First-principles data

| Crystal | Case | Method | Remark | Result |
|---|---|---|---|---|
| TaN(001)/amorphous Al2O3/TaN(001) | Ta atom (bonded to 5 N at 2.15 to 2.30 Å and 1 Al at 2.71 Å; in the electrode's outer plane) in a stack | LAK ΔSCF on r2SCAN geometries | atoms' shifts narrowly missed their lab check; one small model of the interface; the stack has a lower, rebuilt form | difference of the Ta 4f binding energy from that of gaseous TaF5 (the solid's counted from the Fermi level, and the gas's from the vacuum level) -11.93 eV; core-level Ta 4f binding-energy shift (relative to the mean line inside the electrode) -0.25 eV |
| metal-insulator-metal stack (amorphous HfO2, TaN(001) electrodes, O excess of 4.8 atoms/nm²) | Ta atom (bonded to 1 O at 2.08 Å, 5 N at 2.23 to 2.39 Å and 1 Ta at 2.75 Å; 2.9 Å from the defect's centre; in the electrode's outer plane) at H on O's site (1.9 Å into the amorphous HfO2 from the electrode's outer plane) in a stack | LAK ΔSCF on r2SCAN geometries | atoms' shifts narrowly missed their lab check; one small model of the interface; the stack has a lower, rebuilt form; includes a wider rearrangement of the stack; atoms move off their sites | difference of the Ta 4f binding energy from that of gaseous TaF5 (the solid's counted from the Fermi level, and the gas's from the vacuum level) -11.89 eV; core-level Ta 4f binding-energy shift (relative to the mean line inside the electrode without the defect) -0.11 eV |